LAK on r2SCAN geometries predicts that an In atom (bonded to 6 O; 3.64 Å from the defect) at interstitial H (charge +1; as a hydroxyl; nearest metals Zn at 2.4 Å, In at 2.5 Å, Zn at 2.5 Å, In at 2.9 Å and Zn at 3.1 Å) in amorphous In-Zn oxide (In:Zn = 2:1) (remark: such values missed their lab check, which had only other elements; a learned potential made the glass) has a quadrupole coupling C_Q of ¹¹⁵In of 97 MHz.

LAK on r2SCAN geometries gives an In atom (with a share of the trapped electrons; neighbours O at 2.05, 2.06, 2.18 and 2.39 Å; nearest metal Ga at 2.66 Å; 1.82 Å from the defect) at an O vacancy holding one H (charge -1; as H on metal; the missing O was bonded to 3 In and 1 Ga; nearest metals Ga at 1.6 Å, In at 1.8 Å, In at 2.3 Å, In at 2.7 Å and In at 3.4 Å) in amorphous phase of In-Ga-Zn-O with 3:1:1 cation stoichiometry (remark: such values missed their lab check, which had only other elements; a learned potential made the glass; metals trap two of the electrons, and in HSE06 such forms are almost never as stable as charge +1) a quadrupole coupling C_Q of ¹¹⁵In of -233 MHz and a field-gradient asymmetry η of 0.80.

LAK on r2SCAN geometries gives an In atom (bonded to 5 O and 1 H; to 5 O without the defect; 2.28 Å from the defect) at interstitial H (charge -1; as H on metal; nearest metals Ga at 1.6 Å, In at 2.3 Å, In at 2.9 Å, In at 3.5 Å and In at 3.6 Å) in non-crystalline In-Ga oxide of metal composition In:Ga = 2:1 (remark: such values missed their lab check, which had only other elements; a learned potential made the glass; usually not the lowest form at this charge; includes a lasting rearrangement of the glass; the sign means little, as η is near 1) a quadrupole coupling C_Q of ¹¹⁵In of 279 MHz.

HSE06 on r2SCAN geometries gives an In atom (bonded to 6 O at 2.10 to 2.56 Å) in amorphous In-Ga oxide (In:Ga = 3:1) (defect-free, quenched sample 5) (remark: such values missed their lab check, which had only other elements; a learned potential made the glass) a quadrupole coupling C_Q of ¹¹⁵In of 329 MHz.

DFT (r2SCAN) gives an In atom (bonded to 5 O at 2.07 to 2.20 Å) (the higher in coupling of 2 such) in In2O3 with an amorphous structure (undefected host, quenched structure no. 6) (remark: such values missed their lab check, which had only other elements; a learned potential made the glass) a quadrupole coupling C_Q of ¹¹⁵In of -176 MHz and a field-gradient asymmetry η of 0.72.

DFT (r2SCAN) gives an In atom (bonded to 6 O at 2.15 to 2.30 Å) in amorphous In-Ga-Zn oxide (In:Ga:Zn = 2:1:3) (defect-free, quenched sample 4) (remark: such values missed their lab check, which had only other elements; a learned potential made the glass) a quadrupole coupling C_Q of ¹¹⁵In of 160 MHz and a field-gradient asymmetry η of 0.40.

HSE06 on r2SCAN geometries gives an In atom (bonded to 6 O at 2.05 to 2.62 Å) in non-crystalline In-Zn oxide of metal composition In:Zn = 5:1 (undefected host, quenched structure no. 4) (remark: such values missed their lab check, which had only other elements; a learned potential made the glass) a quadrupole coupling C_Q of ¹¹⁵In of 301 MHz.

HSE06 on r2SCAN geometries predicts that an In atom (bonded to 5 O; 3.63 Å from the defect) at an O vacancy (charge +2; the missing O was bonded to 4 In; nearest metals In at 2.2 Å, In at 2.3 Å, In at 2.4 Å, In at 2.8 Å and Zn at 3.2 Å) in amorphous In-Zn oxide (In:Zn = 1:1) (remark: such values missed their lab check, which had only other elements; a learned potential made the glass) has a quadrupole coupling C_Q of ¹¹⁵In of 336 MHz.

HSE06 on r2SCAN geometries gives an In atom (with a share of the trapped electrons; neighbours O at 2.08, 2.09, 2.15 and 2.22 Å; nearest metal In at 3.08 Å; 2.03 Å from the defect) at an O vacancy (charge 0; the missing O was bonded to 4 In; nearest metals In at 1.8 Å, In at 2.0 Å, In at 2.4 Å, In at 2.7 Å and In at 3.6 Å) in amorphous phase of In-Ga-Zn-O with 4:1:1 cation stoichiometry (remark: such values missed their lab check, which had only other elements; a learned potential made the glass; it may ionize in a larger cell) a quadrupole coupling C_Q of ¹¹⁵In of 311 MHz and a field-gradient asymmetry η of 0.35.

DFT (r2SCAN) gives an In atom (bonded to 6 O; 3.97 Å from the defect) at an O vacancy with one H 4.2 Å away (charge -1; as H on metal; the missing O was bonded to 2 In and 2 Ga; the metals nearest to the vacant site are In at 1.6 Å, Zn at 1.8 Å, Ga at 1.9 Å, Ga at 3.1 Å and Ga at 3.6 Å) in amorphous phase of In-Ga-Zn-O with 2:3:1 cation stoichiometry (remark: such values missed their lab check, which had only other elements; a learned potential made the glass; it may ionize in a larger cell; metals trap two of the electrons, and in HSE06 such forms are almost never as stable as charge +1) a quadrupole coupling C_Q of ¹¹⁵In of -216 MHz and a field-gradient asymmetry η of 0.74.

HSE06 on r2SCAN geometries gives an In atom (bonded to 5 O; to 6 O without the defect; 2.30 Å from the defect) at an O vacancy holding one H (charge -1; as H on metal; the missing O was bonded to 2 In and 1 Ga; nearest metals Ga at 1.9 Å, In at 2.3 Å, In at 2.3 Å, In at 3.3 Å and In at 3.5 Å) in amorphous phase of In-Ga-Zn-O with 3:2:1 cation stoichiometry (remark: such values missed their lab check, which had only other elements; a learned potential made the glass; it may ionize in a larger cell; metals trap two of the electrons, and in HSE06 such forms are almost never as stable as charge +1) a quadrupole coupling C_Q of ¹¹⁵In of 304 MHz.

LAK on r2SCAN geometries predicts that an In atom (bonded to 6 O; 3.66 Å from the defect) at interstitial H (charge -1; as H on metal; nearest metals Ga at 1.7 Å, In at 2.1 Å, Ga at 2.5 Å, Ga at 3.1 Å and Ga at 3.4 Å) in non-crystalline In-Ga oxide of metal composition In:Ga = 1:2 (remark: such values missed their lab check, which had only other elements; a learned potential made the glass; usually not the lowest form at this charge) has a quadrupole coupling C_Q of ¹¹⁵In of -165 MHz.

HSE06 on r2SCAN geometries gives an In atom (bonded to 5 O at 2.04 to 2.24 Å) in non-crystalline In-Ga oxide of metal composition In:Ga = 1:1 (undefected host, quenched structure no. 6) (remark: such values missed their lab check, which had only other elements; a learned potential made the glass) a quadrupole coupling C_Q of ¹¹⁵In of 330 MHz.

HSE06 on r2SCAN geometries predicts that an In atom (bonded to 5 O; to 6 O without the defect; 2.20 Å from the defect) at an O vacancy holding two H (charge +2; as one H on metal and a hydroxyl; the missing O was bonded to 2 In, 1 Ga and 1 Zn; nearest metals Zn at 2.0 Å, In at 2.2 Å, In at 2.3 Å, Ga at 2.5 Å and In at 3.4 Å) in amorphous phase of In-Ga-Zn-O with 1:2:1 cation stoichiometry (remark: such values missed their lab check, which had only other elements; a learned potential made the glass) has a quadrupole coupling C_Q of ¹¹⁵In of 233 MHz.

HSE06 on r2SCAN geometries gives an In atom (bonded to 5 O; 3.07 Å from the defect) at interstitial H (charge -1; as H on metal; nearest metals Zn at 1.6 Å, Zn at 1.7 Å, Zn at 2.4 Å, Zn at 2.5 Å and In at 3.1 Å) in non-crystalline In-Zn oxide of metal composition In:Zn = 1:5 (remark: such values missed their lab check, which had only other elements; a learned potential made the glass; usually not the lowest form at this charge; the sign means little, as η is near 1) a quadrupole coupling C_Q of ¹¹⁵In of -116 MHz.

HSE06 on r2SCAN geometries gives an In atom (with a share of the trapped electrons; neighbours O at 2.15, 2.20, 2.28 and 2.33 Å; nearest metal Ga at 2.78 Å; 1.67 Å from the defect) at an O vacancy (charge 0; the missing O was bonded to 2 In and 1 Ga; nearest metals In at 1.7 Å, Ga at 1.8 Å, In at 2.6 Å, Zn at 3.7 Å and Ga at 3.8 Å) in amorphous phase of In-Ga-Zn-O with 10:1:1 cation stoichiometry (remark: such values missed their lab check, which had only other elements; a learned potential made the glass) a quadrupole coupling C_Q of ¹¹⁵In of -268 MHz and a field-gradient asymmetry η of 0.41.